DFT results

formula; case; method; remark; Hf 4f7/2 chemical shift referenced to the substrate's own Hf 4f7/2 line [eV]; Hf 4f7/2 CLS in the initial-state approximation, relative to the substrate peak [eV]; final-state term of ΔE_B(Hf 4f7/2) relative to the substrate peak [eV]
hydroxylated monoclinic HfO2(-111), with 2.3 terminal OH and 2.3 bridging OH per nm²; "surface Hf atom (bonded to 6 O, and to Cl of the adsorbate; 1.9 Å below the adsorbate-free surface's top heavy atom; one of 2 alike) beside intact adsorbed SnCl4, coverage 0.76 per nm²"; r2SCAN ΔSCF on r2SCAN+rVV10 geometries; "its lab check passed, but had no case like this; a bond of the surface opens; less sure for a transition metal in a compound"; 0.00; -0.03; 0.03